## InGaZnO4 in the amorphous state, Ga atom (bonded to 4 O; 3.60 Å from the defect) at an O vacancy holding one H (charge -1; as H on metal; the missing O was bonded to 1 Ga and 3 Zn; nearest metals Zn at 1.8 Å, Zn at 1.9 Å, Zn at 2.0 Å, Ga at 3.0 Å and In at 3.3 Å)
r2SCAN results
remark: such values missed their lab check; a learned potential made the glass; it may ionize in a larger cell; metals trap two of the electrons, and in HSE06 such forms are almost never as stable as charge +1
⁷¹Ga quadrupole coupling constant (C_Q): 18.6 MHz
electric field gradient asymmetry parameter: 0.60